Computed values

[HSE] AlCuO8P2Rb (#14): computed E_g^dir = 4.22 eV
[HSE] AlB2LiO5 (#15): computed E_g^dir = 7.22 eV, computed SOC-corrected band gap = 7.20 eV